(0001) cleavage through a layer of substitutional Co on Ru sites in Ru (P6₃/mmc) (1 Co per primitive in-plane unit cell (planar density 15.79 × 10¹⁴ cm⁻²), electrically neutral cell, fracture plane between layers originally 2.13 Å apart) was studied in r2SCAN (remark: this method missed its lab check), where its segregation energy per Co atom from the bulk to the relaxed fracture surface (negative for an embrittler) equals -0.34 eV and its relaxed (W_sep − W_sep,pure)/W_sep,pure equals -15.5 %.